BaZn2Al4 (space group Cmmm) / r2SCAN / L* (CIELAB colour): 87 / color coordinate a*: 1 / CIE b*: 2 / C*: 2
Ti3Ni (space group Pm-3n, cubic) / r2SCAN / Ni quadrupolar coupling magnitude: 0.686 MHz / highest-frequency Ni NQR line: 0.365 MHz